First-principles data

According to SG4, triclinic AsBi₂La₆Te₃ (No. 2) has a D(E) averaged from about 0.4 eV below to about 0.4 eV above EF of 0.472 states/eV per atom.
According to SCAN, rhombohedral Pt₃SeTe₂ (No. 155) has a D(E) averaged from about 0.4 eV below to about 0.4 eV above EF of 0.538 states/eV per atom.
At the r2SCAN meta-GGA level, tetragonal CuAl₅ intermetallic (No. 123) shows a D(E) averaged from about 0.4 eV below to about 0.4 eV above EF of 0.329 states/eV per atom.
According to r2SCAN meta-GGA, the Ti_Y defect in orthorhombic YCo₂Ga₂ intermetallic (No. 67) (1 in every 6 substituted) has a D(E) averaged from about 0.4 eV below to about 0.4 eV above EF of 0.668 states/eV per atom.
According to r²SCAN+rVV10, the Sn_Ga defect in D03 Fe₃Ga (25% Sn-doped) has a D(E) averaged from about 0.4 eV below to about 0.4 eV above EF of 0.743 states/eV per atom, a spin polarisation of the electronic states near the Fermi level of -58.84 %, a total spin magnetic moment of the cell of 30.4 μ_B and a highest spin magnetic moment among all atomic sites of 2.713 μ_B.
According to r2SCAN meta-GGA, VPdAu (C2/c) has a D(E) averaged from about 0.4 eV below to about 0.4 eV above EF of 0.731 states/eV per atom.
According to HSE06 hybrid DFT, Mg2Co2Ge (C2/m) (remark: doubtful: this method may have relaxed the cell to another structure than the given one) has a D(E) averaged from about 0.4 eV below to about 0.4 eV above EF of 0.273 states/eV per atom, a spin polarisation of the electronic states near the Fermi level of -0.63 % and a highest spin magnetic moment among all atomic sites of 1.683 μ_B.
According to AM05, the Vac_N⁰ defect (next to 6 V) in trigonal C₃N₃V₂Zr₄ (No. 156) (36 atoms per supercell) has a D(E) averaged from about 0.4 eV below to about 0.4 eV above EF of 0.453 states/eV per atom, a spin polarisation of the electronic states near the Fermi level of 16.01 %, a total spin magnetic moment of the cell of 2.814 μ_B and a highest spin magnetic moment among all atomic sites of 0.785 μ_B.
At the HSE06 hybrid DFT level, cubic AuInSn intermetallic (No. 216) (remark: doubtful) shows a D(E) averaged from about 0.4 eV below to about 0.4 eV above EF of 0.268 states/eV per atom.
At the HSE06 hybrid DFT level, Na substituting for Si in Ni3Si (Pm-3m) (1 in 8) (remark: doubtful: the cells may be in different spin or electronic states, so their differences needn't come from the stated change) shows a D(E) averaged from about 0.4 eV below to about 0.4 eV above EF of 0.194 states/eV per atom.
At the DFT (PBEsol) level, tetragonal HfIr₂In intermetallic (No. 139) shows a D(E) averaged from about 0.4 eV below to about 0.4 eV above EF of 0.227 states/eV per atom.
At the DFT (PBEsol) level, the I_S defect in hexagonal CHfSZr (No. 186) (1 in every 8 substituted) (remark: doubtful) shows a D(E) averaged from about 0.4 eV below to about 0.4 eV above EF of 0.251 states/eV per atom.